Simulation summary

Crystal, Symmetry, System, Functional, Relaxation volume Ω_rel of an interstitial lithium atom [Å^3], Change in total magnetic moment of the cell on adding one Li atom [Bohr magnetons]
ordered CdTe0.8Se0.2, P3m1, interstitial Li atom, r²SCAN, 18.4, 0.00
ordered Sn0.5Ge0.25Si0.25, I-42d, interstitial Li atom, r²SCAN, 19.2, 0.00
MgAl6O10, Cm, interstitial Li atom, r²SCAN, 7.8, 0.00
MgHg2Se3, Imm2, interstitial Li atom, r2SCAN+rVV10, 16.2, 0.00